Calculated properties

Calculations on the reaction N-H* + BuCCH → N-(BuCCH·H)* (BuCCH = 1-hexyne) on amorphous Si3N4 with 4.3 NH2 and 4.3 NH per 100 Å² of surface (at a gas pressure of 10 Pa, in a 1.16 nm² simulation cell) with transition-state theory on rev-vdW-DF2//r2SCAN+rVV10 (remark: this method missed its lab check on sticking probabilities; its edge-sharing tetrahedra may be unusually reactive; one patch of a glass that a learned potential made; the slab has a lower form; with estimated vibrations) yield a kB T² d ln k/dT for the reaction from the adsorbed state at 250 °C of 1.65 eV, a log10[k(250 °C)/s⁻¹] for the adsorbed precursor state reacting of -4.4, a log10 of the back-reaction rate constant in s⁻¹ at 250 °C of -13.9 and a log10 of the fraction of impinging molecules that react at 250 °C of -15.8.